compound & method & remark & result \\
\hline
Mo0.25W0.75S2 on WSTe & r2SCAN+rVV10 with HSE06 band edges & - & CBM of Mo0.25W0.75S2 relative to WSTe -0.896 eV \\
trigonal CaMg2Bi2(0001)/cubic Rb2PtCl6(111) junction & r2SCAN+rVV10 & - & work of separation per unit area 0.728 J/m^2; minimum interfacial distance 2.34 Å; potential step due to the interface dipole -1.85 eV \\
tetragonal BaHfN2(001)/cubic CdS(100) heterojunction & r2SCAN+rVV10 with HSE06 band edges & - & VBM of BaHfN2 relative to CdS 1.48 eV; CBM of BaHfN2 relative to CdS 1.51 eV \\
hexagonal MoN(11-20)/orthorhombic Tl2BeF4(100) junction & r2SCAN+rVV10 & this method failed a lab check: work of separation & work of separation per unit area 1.15 J/m^2 \\
SrSnO3/La0.5Bi0.5Ga0.25Sc0.75O3 on SrSnO3(001) & a dielectric-dependent hybrid + SOC & this method failed a lab check: barrier for electrons & CBM of La0.5Bi0.5Ga0.25Sc0.75O3 relative to SrSnO3 0.900 eV \\
Fm-3m CdO(100) on P3221 SiO2(01-11) & r2SCAN+rVV10 & - & work of separation per unit area 1.34 J/m^2; minimum interfacial distance 1.61 Å; potential step due to the interface dipole -1.57 eV \\
tetragonal Cu2CdGeTe4(110)/rhombohedral KPrTe2(10-11) junction & r2SCAN+rVV10 & - & work of separation per unit area 0.538 J/m^2; minimum interfacial distance 2.47 Å; potential step due to the interface dipole 1.34 eV \\
Ru3Lu on amorphous HfSiO4 & r2SCAN with HSE06 band edges & a learned potential made the glass; doubtful & EF − Ev at the interface 4.94 eV \\
cubic ScRh3(100)/rhombohedral Ba3Nb2O8(01-12) & r2SCAN+rVV10 with HSE06 band edges & this method failed a lab check: a barrier's change between two metals on one substrate & Ec − EF at the interface 2.12 eV; EF − Ev at the interface 4.07 eV \\
cubic LiGa(110)/cubic TiPtGe(110) junction & r2SCAN+rVV10 & - & minimum interfacial distance 2.53 Å; potential step due to the interface dipole -0.217 eV \\
P63/mmc C(0001) on C2/m In2Ge2O7(010) & r2SCAN+rVV10 with HSE06 band edges & this method failed a lab check: a barrier's change between two metals on one substrate & Ec − EF at the interface 0.790 eV; EF − Ev at the interface 3.09 eV \\
cubic CaO(100)/orthorhombic BaMgF4(010) heterojunction & r2SCAN+rVV10 with HSE06 band edges & - & VBM of CaO relative to BaMgF4 4.47 eV; CBM of CaO relative to BaMgF4 0.321 eV \\
P63/mmc Ta2AlC(0001) on Fm-3m Au(111) & r2SCAN+rVV10 & - & work of separation per unit area 4.12 J/m^2; minimum interfacial distance 2.67 Å; contact potential across the interface -0.0487 eV \\
rhombohedral Ti5Al2C3(0001)/cubic ErMg(111) junction & r2SCAN+rVV10 & - & work of separation per unit area 3.04 J/m^2; minimum interfacial distance 2.86 Å; contact potential across the interface 1.52 eV \\
P42/mnm TiO2(100) on I4/mmm Ba2ZrO4(001) & r2SCAN+rVV10 with HSE06 band edges & - & VBM of TiO2 relative to Ba2ZrO4 -2.21 eV; CBM of TiO2 relative to Ba2ZrO4 -3.45 eV \\
cubic HoHg(110)/cubic SrHg(100) junction & r2SCAN+rVV10 & - & work of separation per unit area 1.74 J/m^2; minimum interfacial distance 2.83 Å; contact potential across the interface -0.0363 eV \\